DFT results

* CdHgZn2Se4 in #6: Stillinger-Weber (force field) arithmetic mean of the Voigt and Reuss shear moduli 26.11 GPa, Hill-averaged Young's modulus 68.36 GPa, max. Γ phonon freq. (computed cell) 317.4 cm-1, ν_H 0.309, polycrystalline longitudinal sound velocity 3.884 km/s, isotropic aggregate V_S 2.042 km/s
* MoFe4 in #2: EAM (force field) arithmetic mean of the Voigt and Reuss shear moduli 83.23 GPa, Hill-averaged Young's modulus 217.0 GPa, C11 290.0 GPa, C12 108.9 GPa, C13 150.3 GPa, C33 259.9 GPa
* CoPt2Ni in #166: EAM (force field) arithmetic mean of the Voigt and Reuss shear moduli 62.58 GPa, Hill-averaged Young's modulus 171.6 GPa, C11 326.6 GPa, C12 185.0 GPa, C13 162.5 GPa, C33 325.7 GPa
* TiTaNbMo6 in #149: SevenNet-0 (machine-learned potential) arithmetic mean of the Voigt and Reuss shear moduli 39.78 GPa, Hill-averaged Young's modulus 112.8 GPa, max. Γ phonon freq. (computed cell) 235.0 cm-1, TiTa2Mo6–TiNb2Mo6 mixing energy (P-31m endmembers as reference) -1.893 meV per atom, ν_H 0.417, polycrystalline longitudinal sound velocity 5.279 km/s
* double perovskite Sr2GdNbO6: MACE-MPA-0 (machine-learned potential) arithmetic mean of the Voigt and Reuss shear moduli 62.90 GPa, Hill-averaged Young's modulus 162.0 GPa, ν_H 0.288
* SrAgAuSnS4 in C2: DFT-PBEsol arithmetic mean of the Voigt and Reuss shear moduli 9.60 GPa, Hill-averaged Young's modulus 26.43 GPa, max. Γ phonon freq. (computed cell) 348.5 cm-1, SrAu2SnS4–SrAg2SnS4 mixing energy (I222 endmembers as reference) 3.099 meV per atom, ν_H 0.376, polycrystalline longitudinal sound velocity 2.946 km/s
* GdCoBC in #9: PET-OMat-S (machine-learned potential) arithmetic mean of the Voigt and Reuss shear moduli 64.47 GPa, Hill-averaged Young's modulus 168.8 GPa, max. Γ phonon freq. (computed cell) 1161 cm-1, GdCoC2–GdCoB2 mixing energy (Cc endmembers as reference) -32.01 meV per atom, ν_H 0.309, polycrystalline longitudinal sound velocity 5.560 km/s
* Ag3Zn3In in #176: MACE-MPA-0 (machine-learned potential) arithmetic mean of the Voigt and Reuss shear moduli 18.82 GPa, Hill-averaged Young's modulus 52.08 GPa, C11 94.59 GPa, C12 63.10 GPa, C13 62.78 GPa, C33 106.9 GPa
* ZrCoZn in P-62m: MACE-MPA-0 (machine-learned potential) arithmetic mean of the Voigt and Reuss shear moduli 43.29 GPa, Hill-averaged Young's modulus 116.8 GPa, C11 173.7 GPa, C12 96.87 GPa, C13 113.6 GPa, C33 167.9 GPa
* Sn6Te2Se3 in #5: PET-OMAD-S (machine-learned potential) arithmetic mean of the Voigt and Reuss shear moduli 14.37 GPa, Hill-averaged Young's modulus 38.34 GPa, max. Γ phonon freq. (computed cell) 148.0 cm-1, ν_H 0.334, polycrystalline longitudinal sound velocity 2.966 km/s, isotropic aggregate V_S 1.480 km/s
* La6InSn2 in P-62m: PET-OMat-S (machine-learned potential) arithmetic mean of the Voigt and Reuss shear moduli 11.72 GPa, Hill-averaged Young's modulus 31.84 GPa, C11 55.03 GPa, C12 33.46 GPa, C13 33.50 GPa, C33 37.50 GPa
* Mg4HfZrFe2Rh8 in #139: SevenNet-l3i5 (machine-learned potential) arithmetic mean of the Voigt and Reuss shear moduli 44.06 GPa, Hill-averaged Young's modulus 119.9 GPa, max. Γ phonon freq. (computed cell) 340.0 cm-1, Mg2ZrFeRh4–Mg2HfFeRh4 mixing energy (P4/mmm endmembers as reference) 0.448 meV per atom, ν_H 0.361, polycrystalline longitudinal sound velocity 4.813 km/s
* Sc6Bi3TeS2 in #12: PET-MAD-S 1.6 (machine-learned potential) arithmetic mean of the Voigt and Reuss shear moduli 40.53 GPa, Hill-averaged Young's modulus 101.5 GPa, max. Γ phonon freq. (computed cell) 268.4 cm-1, Sc2BiTe–Sc2BiS mixing energy (R-3m endmembers as reference) 18.58 meV per atom, ν_H 0.252, polycrystalline longitudinal sound velocity 4.339 km/s
* MgS in #136: DFT-r2SCAN arithmetic mean of the Voigt and Reuss shear moduli 14.91 GPa, Hill-averaged Young's modulus 41.06 GPa, C11 59.82 GPa, C12 49.11 GPa, C13 49.19 GPa, C33 101.6 GPa
* In4AlP3SbAs in #8: MACE-MPA-0 (machine-learned potential) arithmetic mean of the Voigt and Reuss shear moduli 26.07 GPa, Hill-averaged Young's modulus 68.57 GPa, max. Γ phonon freq. (computed cell) 351.5 cm-1, In4AlP3As2–In4AlP3Sb2 mixing energy (Imm2 endmembers as reference) 2.477 meV per atom, ν_H 0.315, H_V (empirical estimate) 3.936 GPa
* Pb5SnSeS5 in #6: PET-OMat-S (machine-learned potential) arithmetic mean of the Voigt and Reuss shear moduli 22.04 GPa, Hill-averaged Young's modulus 56.51 GPa, max. Γ phonon freq. (computed cell) 220.2 cm-1, Pb5SnS6–Pb5SnSe6 mixing energy (P2/m endmembers as reference) 2.117 meV per atom, ν_H 0.282, polycrystalline longitudinal sound velocity 3.208 km/s